Simulation summary

hydroxylated α-cristobalite SiO2(101) (single silanols, 4.9 OH/nm²), Cl atom (bonded to Sn; 1.4 Å above the adsorbate-free surface's top heavy atom; one of 3 alike) of intact adsorbed SnCl4, coverage 0.61 per nm²
functional: r2SCAN ΔSCF on r2SCAN+rVV10 geometries
remark: not checked against measurements
Cl 2p3/2 binding energy shift relative to Cl bonded to Sn in gas-phase SnCl4: -1.06 eV
initial-state contribution to the Cl 2p3/2 core-level shift relative to Cl bonded to Sn in gas-phase SnCl4: -0.32 eV
Cl 2p3/2 BE shift due to final-state effects, referenced to Cl bound to Sn in SnCl4 vapor: -0.74 eV

pristine ruthenium (0001) substrate, Cl atom (bonded to W, and to 2 Ru of the surface; one of 2 alike) of intact adsorbed WCl5, coverage 0.99 per nm²
functional: RPBE ΔSCF on r2SCAN+rVV10 geometries
remark: not checked against measurements; at best metastable, as a reacted form is lower
chemical shift of the chlorine 2p3/2 binding energy relative to chlorine bonded to hydrogen in HCl vapour, corrected by adding the work function of the adsorbate-free surface: -3.51 eV

bare amorphous Al2O3, Cl atom (bonded to Hf, and to Al of the surface; one of 2 alike) of intact adsorbed HfCl4, coverage 0.90 per nm²
functional: HSE06 ΔSCF on r2SCAN+rVV10 geometries
remark: not checked against measurements; one small patch, and a learned potential made the glass; at best metastable, as a reacted form is lower
Cl 2p3/2 binding energy shift relative to Cl bonded to Hf in gas-phase HfCl4: -0.73 eV